compound & space group & system & method & remark & result & measured \\
\hline
NaSbTeSe & R3m & - & HSE06+D3 & - & net spin moment 0.00 μB per atom & - \\
CoRh2Ge & I4/mmm & u: 3.5, double counting: fixed, kelvin: 600 & PBEsol+DMFT at 600 K with U = 3.5 eV and a fixed double counting, paramagnetic & - & band gap of the paramagnetic state from DMFT 0.0 eV; largest dynamically screened local magnetic moment along a single axis in the paramagnetic phase (DMFT) 1.8 Bohr magnetons; maximum root-mean-square z component of the instantaneous local moment in DMFT 2.02 Bohr magnetons & - \\
CrNiSe2 & R3m & - & DFT-r2SCAN & - & net spin moment 0.56 μB per atom & - \\
LiGeI3 & R3m & - & r2SCAN+D4 & - & average volume per atom 34.1 Å³/atom & - \\
Li9Sn2Si & P-3m1 & - & DFT-r2SCAN & - & net spin moment 0.00 μB per atom & - \\
PdEuP & P6_3/mmc & - & DFT-r2SCAN & - & shear modulus 40 GPa; Young's modulus E 104 GPa & - \\
Ni2Y2Ca & P6_3/mmc & - & r2SCAN+rVV10 & - & formation energy per atom -0.20 eV atom⁻¹ & - \\
TaMgB4 & P6/mmm & - & DFT-PBE & - & net spin moment 0.00 μB per atom & - \\
ScDy3S6 & R3 & - & DFT-HSE06 & 4f levels left out & computed minimum direct band gap 3.39 eV & - \\
Pb2NaIF4 & P4mm & - & HSE06+D3 & - & average volume per atom 19.9 Å³/atom & - \\
Cr4FeGaSi2 & I4/mcm & - & DFT-r2SCAN & - & site magnetic moment (max.) 2.71 Bohr magnetons; volume magnetization μ_0M 0.38 T; magnitude of the spin polarization at the Fermi level 20 %; energy of the lowest non-ferromagnetic order relative to the ferromagnetic state -171 meV per magnetic atom & - \\
Ni2Si7P7 & C2 & - & DFT-PBE & - & average volume per atom 18.0 Å³/atom & - \\
SrBeCm2O5 & C2 & - & DFT-HSE06 & - & computed band gap E_g 4.82 eV & - \\
CuKAs & P6_3/mmc & - & DFT-r2SCAN & - & formation energy per atom -0.31 eV atom⁻¹ & - \\
LiCoSbO4 & P4122 & - & r2SCAN+U & - & formation energy per atom -1.75 eV atom⁻¹ & - \\
InBi2O4I & P4/mmm & - & DFT-r2SCAN & - & formation energy per atom -1.36 eV atom⁻¹ & - \\
ThOS (thorium oxide sulfide) & P4/nmm & - & r2SCAN+rVV10 & - & formation energy per atom -3.41 eV atom⁻¹ & - \\
AuNa3S2 & R-3c & - & DFT-HSE06 & - & computed band gap E_g 3.45 eV & - \\
Y3Sn2Si & Cmcm & - & DFT-r2SCAN & - & formation energy per atom -0.83 eV atom⁻¹ & - \\
EuCdBr4 & P2/m & - & r2SCAN+rVV10 & - & formation energy per atom -1.63 eV atom⁻¹ & - \\
Hf6Sc2Lu & P6_3/mmc & - & DFT-r2SCAN & - & average volume per atom 23.4 Å³/atom & - \\
VCl3 (vanadium trichloride) & R-3c & - & r2SCAN+rVV10 & - & crystal density 3.15 g cm⁻³; atomisation energy per atom 3.85 eV atom⁻¹; DOS at E_F 0.094 per eV per atom & VCl3 (R-3): density = 2.82 g/cm³ (293 K, pyknometry), cohesive energy = 3.76 eV per atom (heats of formation) \\
Cu2ZnSnS4 (copper zinc tin sulfide) & I-4 & - & DFT-r2SCAN & - & computed band gap E_g 0.47 eV & - \\
CrFeNa2S4 & P2/c & - & DFT-r2SCAN & - & computed minimum direct band gap 0.91 eV & - \\
Sn2Ru5Mg2Sb & C2/m & - & DFT-r2SCAN & - & average volume per atom 15.7 Å³/atom & - \\
NbV2O6 & P42/mnm & transition: Curie & PBE linear response, Monte Carlo & - & Curie temperature from linear-response exchange parameters 454 K & - \\
Ni3Tl2S2 & R-3m & - & r2SCAN+rVV10 & - & computed band gap E_g 0.00 eV & - \\
Sn2Cu5Te7 & C2 & - & DFT-PBE & - & net spin moment 0.00 μB per atom & - \\
Cu2Li7Cl11 & P-1 & - & DFT-r2SCAN & - & net spin moment 0.00 μB per atom & - \\
MoCs2Se4 & Pnma & - & r2SCAN+rVV10 & - & crystal density 4.49 g cm⁻³; E_compound − E_competing phases -38 meV atom⁻¹; atomisation energy per atom 3.66 eV atom⁻¹ & - \\
ZnNi2Co2 & I4/mmm & - & DFT-r2SCAN & - & crystal density 9.03 g cm⁻³; E_compound − E_competing phases 38 meV atom⁻¹; atomisation energy per atom 4.12 eV atom⁻¹; DOS at E_F 0.57 per eV per atom & - \\
CaO2 (calcium dioxide) & P2/c & - & DFT-r2SCAN & - & computed minimum direct band gap 4.13 eV & - \\